Computed values

* Hf₃Ti₃Sb₂As in P6̄2m, No. 189: r2SCAN average volume per atom 19.1 Å3/atom
* LuThFe₄P₄ in P4/mmm, No. 123: r2SCAN average volume per atom 14.2 Å3/atom